Simulation summary

According to PET-MAD-S 1.6 (machine-learned potential), Ag2CuSn (P2_1/m) (remark: without LO-TO splitting) has a highest Γ-point phonon frequency of 167 1/cm.
At the DFT (PBEsol) level, the wurtzite cadmium selenide (10-10) surface (slab thickness = 14.9 Å) shows an EA of 4.67 eV. When CdSe (wurtzite, P63mc) is measured, the electron affinity is 4.95 eV (300 K).
According to vdW-DF-cx, the (11-20) surface of AlBN2 (P3m1) (5.7 Å film) has an EA of 2.96 eV.
At the DFT (r2SCAN) level, a neutral As vacancy in In4PAsSb2 (R3m) (32-atom cell) (remark: doubtful) shows a N(E) within ~0.4 eV of EF of 0.142 states/eV per atom.